formula & space group & functional & Sr-4d N(EF) per eV per Sr atom & Ir-5d N(EF) per eV per Ir atom & Au-5d N(EF) per eV per Au atom & Ge-4s N(EF) per eV per Ge atom & Ge-4p N(EF) per eV per Ge atom \\
\hline
Sr2Ir3AuGe4 & P-4m2 & r²SCAN & 0.49 & 0.73 & 0.17 & 0.051 & 0.46 \\